First-principles data

[DFT-PBEsol] TiN(111) with a full layer of NH in place of the next N layer, band of the antisymmetric Ti-N stretch of NH bonded to three Ti (mixed with the Ti-N stretch of NH bonded to three Ti; 19 modes per cell), 0.9 nm² per periodic cell (remark: an idealized termination): mean length of the stretching bonds = 2.032 Å
[RPBE ΔSCF on r2SCAN+rVV10 geometries] Cu(111) (clean surface), C atom (bonded to 2 H, O and C; one of 4 alike) of intact adsorbed Si(OEt)4, adsorption density 0.67 nm⁻² (remark: its lab check passed, but had no case like this): core-level C 1s binding energy (from the Fermi level, calibrated to one measured line) = 286.65 eV
[DFT-HSE06] cubic yttrium oxide, aluminum atom occupying an yttrium lattice site complexed with a zirconium atom occupying an yttrium lattice site, charge 0, spin 1/2, on the Y site with 6 O at a mean 2.28 Å and the Y site with 6 O at a mean 2.28 Å, about C1 symmetry, nucleus: Y with 6 O at 2.24 to 2.39 Å, 3.84 Å from the atom with the most spin: net spin on the atom (in its Voronoi cell) = 0.114 electrons, net s spin on the atom (in its PAW sphere) = 0.004 electrons, net p spin on the atom (in its PAW sphere) = 0.016 electrons, net d spin on the atom (in its PAW sphere) = 0.051 electrons, net f spin on the atom (in its PAW sphere) = 0.004 electrons
[DFT-r2SCAN] amorphous oxide with a metal composition of In:Ga:Zn = 1:1:2, Zn atom (with a share of the trapped electrons; neighbours O at 1.99, 2.02 and 2.13 Å; nearest metal Zn at 2.50 Å; 1.62 Å from the defect) at an O vacancy (charge 0; the missing O was bonded to 1 In and 2 Zn; nearest metals Zn at 1.6 Å, Zn at 1.6 Å, In at 2.1 Å, Zn at 2.8 Å and In at 3.0 Å) (remark: such values missed their lab check; a learned potential made the glass): quadrupole coupling C_Q of ⁶⁷Zn = 13.9 MHz, field-gradient asymmetry η = 0.71
[r2SCAN ΔSCF on r2SCAN+rVV10 geometries] low-cristobalite SiO2 (101) facet carrying trimethylsilyloxy groups at 2.4/nm² and OH at 2.4/nm², Ni atom (in C10H10Ni; bonded to 8 C) of reacted NiCp2 (turned into C11H13Ni (with CH3 from the slab, on Si)), adsorption density 0.61 nm⁻² (remark: not checked against measurements; one of several forms of this termination; other products may be lower; less sure for a transition metal in a compound): core-level Ni 2p3/2 binding-energy shift (relative to Ni bonded to 4 C in gaseous Ni(CO)4) = -3.31 eV, initial-state part of the Ni 2p3/2 shift (relative to Ni bonded to 4 C in gaseous Ni(CO)4) = -2.87 eV, final-state (screening) part of the Ni 2p3/2 shift (relative to Ni bonded to 4 C in gaseous Ni(CO)4) = -0.44 eV
[r2SCAN+rVV10] a shorted capacitor of polar (Pca21) Hf0.5Zr0.5O2 (001) between Ti-ended TiN(111) electrodes, 8 cation planes thick, ordered alloy, rock-salt TiN strained to fit the film, abrupt single-domain model, polarization counted from cubic fluorite, with Sc in place of all the outermost cations and 1/2 O removed for each outermost cation at its top interface, polarized away from the top interface, at the interface that the polarization points toward (remark: not checked against measurements; the film became distorted at an interface; the film reconstructed here): areal density of contacts from the film's O to the electrode's Ti = 22.7 per nm², shortest length of contacts from the film's O to the electrode's Ti = 2.08 Å, mean length of contacts from the film's O to the electrode's Ti = 2.18 Å, areal density of contacts from the film's Hf to the electrode's Ti = 12.6 per nm², shortest length of contacts from the film's Hf to the electrode's Ti = 2.87 Å, mean length of contacts from the film's Hf to the electrode's Ti = 3.29 Å
[harmonic transition-state theory on rev-vdW-DF2] the reaction Al(N(CH3)2)3* → Al(N(CH3)2)2* + N(CH3)2* on Al-terminated θ-CuAl2(001) precovered with 2.2 acac per nm², 1.83 nm² cell, acac: acetylacetonate (remark: this method missed its lab check on clean surfaces' barriers; the layer has a lower arrangement that the search missed; the surface itself rearranges; the layer rearranges into a higher form than its reference, and a lower one may exist; may be too fast, as any rise to the separated fragments isn't counted): log10 of the reaction probability per collision from the gas (300 °C, if the layer doesn't block it) = -9.9
[harmonic transition-state theory on optB88-vdW//rev-vdW-DF2] CHCHCHCHC* → CHCHC* + C2H2* on the Si-terminated ZrSi2(021) surface (c < a < b) (remark: the same calculation in rev-vdW-DF2 missed its lab check on barriers): log10 of the forward rate constant in s⁻¹ (200 °C) = 4.7, log10 of the forward rate constant in s⁻¹ (300 °C) = 6.0, log10 of the forward rate constant in s⁻¹ (400 °C) = 6.9, log10 of the backward rate constant in s⁻¹ (300 °C, per site at unit coverages) = 1.7
[DFT-r2SCAN] rutile TiO2 (space group P42/mnm), Ir on Ti's site, charge -1 (remark: such values missed their lab check): initial-state O 1s binding-energy shift from the perfect crystal (mean over 6 atoms 2.0 Å from the defect's centre) = 0.35 eV, initial-state O 1s binding-energy shift from the perfect crystal (mean over 4 atoms 3.5 Å from the defect's centre) = -0.01 eV, initial-state O 1s binding-energy shift from the perfect crystal (mean over 3 atoms 3.6 Å from the defect's centre) = -0.02 eV
[r2SCAN on rescaled PBEsol geometries] Ni (space group Fm-3m), free-standing 3 nm thick (111) film, 15 atomic layers: density of states at the Fermi level = 1.12 states/(eV atom)
[ωB97X-D3(BJ)] transition state of the gas-phase ligand exchange Ru(CH3)Cp(CO)2 + GeH4 → RuHCp(CO)2 + GeH3CH3, singlet pathway, elementary step 1 of 2: Ge-C distance (bond that the reaction forms) = 2.80 Å, Ge-C Mayer bond order (bond that the reaction forms) = 0.15
[PBE0-D3(BJ)//ωB97X-D3(BJ)] intermediate of the gas-phase ligand exchange PtH2(MeCp)(CH3) + AlH3 → PtH3(MeCp) + AlH2(CH3), singlet, with both the reactant and the product bonds (remark: not checked against measurements): enthalpy at 298 K relative to the separated reactants = -41.7 kJ/mol